Compound	Space group	Case	Method	Remark	Result
trigonal AuAlO₂	P3m1	-	DFT-PBEsol	doubtful	lattice constant c 6.653 Å; ⟨d⟩ from the Au site to its 4 NNs 2.442 Å
tetragonal Li₂MnCoAs₂	P4̄m2	-0.8% uniaxial deformation along [100]	DFT-PBE	doubtful	lattice constant c 6.249 Å; crystal density 5.126 g/cm3; mean NN distance 2.492 Å; minimum first-shell distance around Li 2.687 Å; maximum distance from Li to its first-shell neighbors 2.837 Å; average strain perpendicular to the loading direction 0.204 %
MgZn5Se6	P3m1	+1.6% biaxial strain in the (10-10) plane	DFT (LDA)	-	lattice constant c 19.95 Å; crystal density 5.032 g/cm3; mean NN distance 2.437 Å; minimum first-shell distance around Se 2.429 Å; maximum distance from Se to its first-shell neighbors 2.589 Å; strain perpendicular to the (101̄0) plane -1.383 %
rhombohedral Mg₂TiGeO₆	R3	biaxially strained by -1.6% in the (101̄0) plane	DFT-PBE	-	lattice constant c 13.70 Å; crystal density 4.363 g/cm3; mean NN distance 1.904 Å; minimum first-shell distance around Mg 2.023 Å; maximum distance from Mg to its first-shell neighbors 2.202 Å; strain perpendicular to the (101̄0) plane 1.177 %